{"compound": "bare W(110)", "system": "reaction C4H4N* + H2 → pyrrole + H* at a full inhibitor layer of pyrrole (bound by pyrrole → C4H4N* + ½ H2; 4.7 per nm²), 1.48 nm² cell", "method": "optB88-vdW//r2SCAN+rVV10", "remark": "r2SCAN+rVV10 missed its lab check on layers' densities and losses", "energy of the adsorbed products relative to the separated reactants [eV]": -0.97, "overall energy change of reaction from isolated reactants to isolated products [eV]": 0.12, "by-product desorption energy [eV]": 1.09}
{"compound": "bare Pt(111)", "system": "reaction Ru(acac)2(CO)2 → C12H13O6Ru* + H* (by C-H scission; Ru(acac)2(CO)2 = bis(acetylacetonato)dicarbonylruthenium), 1.67 nm² cell", "method": "RPBE//r2SCAN+rVV10", "remark": "not checked against measurements; its electronic state is in doubt", "energy of the adsorbed products relative to the separated reactants [eV]": 0.96}
{"compound": "bare Mo(110) surface", "system": "reaction C6H5* + H2 → C6H6 + H* at a full inhibitor layer of C6H6 (bound by C6H6 → C6H5* + ½ H2; 2.6 per nm²), simulation cell cross-section 1.54 nm²", "method": "r2SCAN+rVV10", "remark": "this method missed its lab check on layers' densities and losses", "energy of the adsorbed products relative to the separated reactants [eV]": -1.14, "overall energy change of reaction from isolated reactants to isolated products [eV]": 1.15, "reaction energy between isolated reactants and isolated products, surface annealed [eV]": 1.04, "by-product desorption energy [eV]": 2.29}
{"compound": "bare cubic TaN(100), distorted", "system": "reaction Hf(NMe2)4 → C8H23HfN4* + H* (by C-H scission, with the H going to the surface's N; Hf(NMe2)4 = tetrakis(dimethylamido)hafnium), 1.54 nm² cell", "method": "optB88-vdW//r2SCAN+rVV10", "remark": "not checked against measurements; a structure isn't fully relaxed; its electronic state is in doubt; the ideal slab's distortion is peculiar to this cell", "energy of the adsorbed products relative to the separated reactants [eV]": -2.54}